DFT results

Task: estimate the r²SCAN result for a Mo_Ta center in Ba2TiTaO6 [Fm-3m] (1 in 4) (remark: doubtful).
Answer: spin polarization near the Fermi level 13.52 % and net spin magnetization integrated over the cell 4.298 μ_B

Task: estimate the HSE result for the Y3Cu2Zn4 (001) surface [C2/m] (7.6 Å film).
Answer: computed VBM–CBM gap 0.00 eV

Q: What does HSE give for Al2O3 [C2/c]?
A: The computed VBM–CBM gap is 6.54 eV.
In the lab, Al2O3 (phase not stated) shows a band gap of 8.8 eV.

Q: What does HSE give for a W_Mo center in ZrNbMo [Imma] (12.5% W)?
A: The near-Fermi-level density of states (DOS, window half-width ≈ 0.4 eV) is 0.925 states/eV per atom.

Q: What does r²SCAN give for CrIn2SbO8 [Cmmm]?
A: The lattice parameter a is 6.587 Å, the b lattice parameter is 6.792 Å and the c is 6.253 Å.

Q: What does r²SCAN give for a V_Cl^{0} center in CaTlSbCl6 [P312] (27-atom cell)?
A: The net spin magnetization integrated over the cell is 0.999 μ_B and the largest on-site spin moment is 0.354 μ_B.

Task: estimate the OFR2 result for a V_Ta^{0} center (site 2 of 3) in ordered Ta0.4375Nb0.5625 [Pm-3m] (32-atom cell, Nb-rich) (remark: doubtful: it includes the strain energy of another functional's geometry).
Answer: energy of formation 2.59 eV

Task: estimate the HSEsol result for the Nb2VMo (110) surface [F-43m] (4.5 Å film).
Answer: computed VBM–CBM gap 0.00 eV

Q: What does DFT-LDA give for an isolated sheet of PdV2Te6 [C2/m] (1 layer)?
A: The near-Fermi-level density of states (DOS, window half-width ≈ 0.2 eV) is 0.545 states/eV per atom, the spin polarization near the Fermi level is -1.62 % and the largest on-site spin moment is 1.087 μ_B.

Q: What does r²SCAN give for the (001) surface of Hf2Ta3 [C2/m] (14.5 Å film)?
A: The near-Fermi-level density of states (DOS, window half-width ≈ 0.2 eV) is 1.119 states/eV per atom.

Task: estimate the HSE result for an Ag_Ti center in TiNb3C2As2 [P3m1] (1 in 4).
Answer: energy of substitution 5.58 eV

Task: estimate the GGA-PBEsol result for a Br_Se center in Cu2SiSe4 [I-42m] (1 in 20).
Answer: energy of substitution -0.44 eV

Task: estimate the DFT-LDA result for a Li_Ag center in AgCu3 [R-3m] (25% Li).
Answer: near-Fermi-level density of states (DOS, window half-width ≈ 0.4 eV) 0.294 states/eV per atom

Task: estimate the PBEsol+DMFT result for a V_Te^{0} center in NbTeBr3 [P2/c] (40-atom cell).
Answer: largest lasting magnetic moment of any d shell in the paramagnetic regime 0.069 μ_B and maximum short-time (τ = 0) d-shell moment 1.597 μ_B

Task: estimate the r²SCAN result for a neutral Zn-on-Pt antisite in Y2PtZn5 [P21/m] (32-atom cell).
Answer: mean outward displacement of first-shell atoms from the defect site -0.067 Å and displacement d_max of the most displaced host atom 0.139 Å

Task: estimate the r²SCAN+rVV10 result for a Cu_Hf center in 1T-HfS2 [P-3m1] (1 in 9) (remark: doubtful: the moment doesn't fit the electron count, so bands are partly filled on this k-mesh).
Answer: net spin magnetization integrated over the cell 2.111 μ_B and largest on-site spin moment 0.507 μ_B

Task: estimate the r²SCAN result for a Sr_Ca center in CaGa4 [I4/mmm] (1 in 9).
Answer: near-Fermi-level density of states (DOS, window half-width ≈ 0.4 eV) 0.222 states/eV per atom

Q: What does r²SCAN give for a Li_I^{0} center in Li2NiO6I [R3] (40-atom cell, from the pure elements) (remark: doubtful)?
A: The energy of formation is 1.94 eV.

Task: estimate the HSE result for Mg4CdHgSe6 [P1].
Answer: mixing energy relative to Mg2CdSe3 and Mg2HgSe3 in the Cc structure 0.057 meV/atom

Q: What does r²SCAN give for a C_O center (site 1 of 4) in Ba2ZnO3 [C2/c] (1 in 12)?
A: The computed E_gap (HOMO-LUMO) is 0.905 eV.

Q: What does GGA-PBEsol give for the TaFeB4 (11-20) surface [P6/mmm] (4.6 Å film)?
A: The electron work function is 4.98 eV.

Task: estimate the PBEsol+DMFT result for CrIr2 [Cmcm].
Answer: largest lasting magnetic moment of any d shell in the paramagnetic regime 0.226 μ_B, maximum short-time (τ = 0) d-shell moment 2.049 μ_B and quasiparticle mass renormalization 1.154

Task: estimate the r²SCAN result for a Se_P center in MoPAs [C2/m] (1 in 12).
Answer: energy of substitution 0.87 eV

Q: What does rev-vdW-DF2 give for the InAuCuBi (11-20) surface [P3m1] (6.5 Å film)?
A: The near-Fermi-level density of states (DOS, window half-width ≈ 0.2 eV) is 0.535 states/eV per atom.

Task: estimate the v2-sregTM result for SrCaCuGe2Si [Fmmm].
Answer: near-Fermi-level density of states (DOS, window half-width ≈ 0.4 eV) 0.239 states/eV per atom

Task: estimate the GGA-PBEsol result for the Nb2CrMn (110) surface [Fm-3m] (10.8 Å film).
Answer: electron work function 4.60 eV

Task: estimate the GGA-PBEsol result for V substituting for Mo (14-fold site) in Ta2Mo3 [I4/mmm] (1 in 15).
Answer: energy of substitution 0.20 eV

Q: What does HISS+SOC give for an isolated sheet of TiSnPtSe6 [P312] (2 layers)?
A: The electron affinity (EA) is 5.06 eV.

Q: What does GGA-PBEsol give for RbPt2S3 [R-3m]?
A: The reciprocal of the direction-averaged inverse hole effective mass is 1.208 mₑ.

Task: estimate the r²SCAN result for a F_i^{0} center in TiPt3Se8 [P-3m1] (36-atom cell).
Answer: near-Fermi-level density of states (DOS, window half-width ≈ 0.4 eV) 0.161 states/eV per atom

Q: What does GGA-PBEsol give for C substituting for B in Mg2BeRh5B2 [P4/mbm] (1 in 8)?
A: The near-Fermi-level density of states (DOS, window half-width ≈ 0.4 eV) is 0.339 states/eV per atom.

Q: What does HSE give for a neutral Ga-on-Sn antisite in Ba5Ga2Al3Sn [P-6m2] (44-atom cell) (remark: doubtful)?
A: The near-Fermi-level density of states (DOS, window half-width ≈ 0.4 eV) is 0.377 states/eV per atom.